DFT results

Compound & Symmetry & Theory & Result \\
\hline
BaNbF6 & R-3m, #166 & DFT (r2SCAN) & calculated minimum direct energy gap 0.79 eV \\
La/3-layer ZnSe/Ge(110) heterostructure & - & PBE & n-type Schottky barrier height 0.374 eV; ideal work of separation 0.842 J/m2 \\
CsTh4As5 & R-3m, #166 & DFT (PBE) & net spin moment 0.00 μB per atom \\
double perovskite Ba2YSbO6 & Fm-3m & r²SCAN, with faces that PET-OMat relaxed and DFT didn't & formation energy of a 5 nm nanoparticle (slabs relaxed with an MLIP only) -2.827 eV/atom \\
Sr2ScO3Cl & P4/nmm, #129 & r²SCAN+rVV10 & cell volume per atom 16.6 Å³ per atom \\
Zr2CSb2 & R-3m, #166 & DFT (r2SCAN) & calculated energy band gap 0.00 eV \\
AcGaGe & P63/mmc, #194 & DFT (r2SCAN) & net spin moment 0.00 μB per atom \\
Fe5Sb4 & Imm2, #44 & DFT (r2SCAN) & heat of formation 0.11 eV/atom \\